Computed values

## KAuICl (R3m, #160)
DFT-PBEsol results
energy of formation: -0.94 eV/atom

## ordered TaVSi2Sb0.5P1.5 (I4mm, #107)
LAK results
remark: doubtful: it includes the strain energy of another functional's geometry
energy of formation: -0.31 eV/atom

## RbBaSb (P63/mmc, #194)
LAK results
energy of formation: -0.90 eV/atom

## AgLa2Y (P4mm, #99)
DFT-r2SCAN results
energy of formation: -0.12 eV/atom

## ordered Sc0.625Al0.375N (P4mm, #99)
r²SCAN+D3(BJ)-ATM results
energy of formation: -1.85 eV/atom

## Mg2SeCl2 (P-3m1, #164)
r²SCAN+D3(BJ) results
energy of formation: -1.90 eV/atom

## Sr2SBr2 (R-3m, #166)
optB86b-vdW results
energy of formation: -2.38 eV/atom

## Ru2PtAl3 (Cmmm, #65)
rSCAN results
remark: doubtful: it includes the strain energy of another functional's geometry
energy of formation: -0.95 eV/atom

## MoNi2Cu (P4/mmm, #123)
DFT-HSE06 results
remark: doubtful: it includes the strain energy of another functional's geometry
energy of formation: 0.12 eV/atom

## ordered Sn0.25Ge0.75Se0.25S0.5Te0.25 (Pm, #6)
rVV10 results
energy of formation: -0.29 eV/atom

## In7P4As3 (R3m, #160)
PET-OMAD-S (machine-learned potential) results
energy of formation: -0.20 eV/atom

## Sc3VO4Cl4 (Fmm2, #42)
r²SCAN+D3(BJ) results
energy of formation: -3.04 eV/atom

## ordered Cd0.5Zn0.5GeO2 (Pm, #6)
DFT-HSE06 results
energy of formation: -1.19 eV/atom

## RbCsAuBi (Ama2, #40)
r²SCAN+D3(BJ)-ATM results
energy of formation: -0.52 eV/atom

## BaAl2Si2 (P-3m1, #164)
SCAN+rVV10 results
remark: doubtful: it includes the strain energy of another functional's geometry
energy of formation: -0.33 eV/atom

## HfVSi (P4/nmm, #129)
PBEsol+SOC results
remark: doubtful: it includes the strain energy of another functional's geometry
energy of formation: -0.77 eV/atom

## Mg6TiO8 (Fm-3m, #225)
r²SCAN+D3(BJ) results
energy of formation: -3.09 eV/atom

## ordered Mg0.4Zn0.6S0.4Te0.6 (R3m, #160)
PET-MAD-S 1.6 (machine-learned potential) results
energy of formation: -0.92 eV/atom

## Ti2Re (P-3m1, #164)
DFT (LDA) results
energy of formation: -0.32 eV/atom

## RbAuTe (P63/mmc, #194)
DFT-HSE06 results
energy of formation: -0.75 eV/atom

## Sr2Ag2NiO2Se2 (I4/mmm, #139)
DFT-r2SCAN results
remark: doubtful
energy of formation: -1.49 eV/atom

## Li2TiO3 (lithium metatitanate) (Imm2, #44)
DFT-PBEsol results
energy of formation: -2.73 eV/atom
experiment: Li2TiO3 (C2/c): formation enthalpy -1670 kJ/mol

## PbGe8Si3 (P3m1)
DFT-HSE06 results
energy of formation: 0.13 eV/atom

## ordered GaSe0.5S0.5 (R3m, #160)
DFT-PBEsol results
energy of formation: -0.37 eV/atom

## Ag3GaP2O8 (C2/m, #12)
r²SCAN+D4 results
remark: doubtful: it includes the strain energy of another functional's geometry
energy of formation: -1.76 eV/atom

## Hf3CN2 (I4/mmm, #139)
BEEF-vdW results
energy of formation: -1.51 eV/atom

## TlSnGaF6 (P3, #143)
rVV10 results
energy of formation: -2.43 eV/atom

## SnLa2TiO6 (P21/c, #14)
DFT-HSE06 results
energy of formation: -2.87 eV/atom

## SrPtAs2 (P2/m, #10)
DFT-HSE06 results
energy of formation: -0.96 eV/atom

## RbSr2Ca3 (P4/mmm, #123)
DFT-HSE06 results
remark: doubtful: it includes the strain energy of another functional's geometry
energy of formation: 0.10 eV/atom

## ordered Ge0.125Si0.875C (P-4m2, #115)
DFT-PBEsol results
energy of formation: -0.19 eV/atom

## Zn2SnS2Se (P3m1, #156)
DFT (LDA) results
energy of formation: -0.53 eV/atom